Computed values

cubic La3Au3Bi4 [I-43d], at 2 GPa | r²SCAN | atomic volume 27.3 Å^3/atom